O14Ta2Ti3W [#11], element: H by r²SCAN+rVV10 -> average binding energy of interstitial H 0.24 eV, ΔV/V0 on H insertion 4.1 %, hydrogen uptake in atoms per formula unit 0.5